r2SCAN run on Th2S3-type Ti₂O₃ (101) in Pnma finished: surface energy = 1.5 J/m²
PBEsol run on orthorhombic Mg₃In₂Ge₃ (101) in Pnma finished: surface energy = 0.6 J/m²
r2SCAN run on cubic Ir₇In (111) in Fm3̄m finished: surface energy = 2.0 J/m²
r2SCAN run on GdAl2Si2 in P-3m1, (10-12) surface finished: surface energy = 0.9 J/m²
r2SCAN+rVV10 run on antiperovskite Ca₃SnO (100) in Pm3̄m (remark: may be polar) finished: surface energy = 1.2 J/m²
r2SCAN run on orthorhombic Na₂PdS₂ (011) in Cmc2₁ (remark: may be polar) finished: surface energy = 0.6 J/m²
r2SCAN run on Ti4GeN3 in P63/mmc, (10-10) surface finished: surface energy = 1.8 J/m²
r2SCAN run on tetragonal Sm₂Ru₅Ga₉ (110) in I4/mmm finished: surface energy = 1.6 J/m²
PBEsol run on cubic Zr₆Pd₇Al₁₆ (110) in Fm3̄m finished: surface energy = 1.8 J/m²
r2SCAN run on orthorhombic Na₂Zn₃ (013) in Immm finished: surface energy = 0.5 J/m²
r2SCAN run on orthorhombic Nb₃AlC (001) in Cmcm finished: surface energy = 2.5 J/m²
r2SCAN+rVV10 run on cubic Lu₂MgTe₄ (311) in Fd3̄m finished: surface energy = 0.7 J/m²
r2SCAN+rVV10 run on GdBr2Cl in C2/m, (001) surface finished: surface energy = 0.1 J/m²
r2SCAN run on cubic MgTiAu₂ (111) in Fm3̄m finished: surface energy = 1.3 J/m²
r2SCAN run on hexagonal MnAl₅ (112̄0) in P6̄2m finished: surface energy = 1.1 J/m²
r2SCAN run on orthorhombic LuPtP (210) in Pnma finished: surface energy = 0.9 J/m²